DFT-LDA run on YAuO₂ (#166) (remark: without LO-TO splitting) finished: highest phonon wavenumber at q = 0 (without LO–TO splitting) = 677 cm⁻¹
r2SCAN meta-GGA run on cadmium carbodiimide (#166) (remark: doubtful: two programs disagree under PBEsol) finished: 300 K lattice thermal conductivity (LTC) transverse to the c axis = 6.408 W/(m K)
DFT (PBEsol) run on Li₂Mg₂InGaO₆ (#5) finished: electron band mass = 0.31 m₀
DFT-LDA run on TaPd (#129) finished: atomic volume = 15.8 Å^3/atom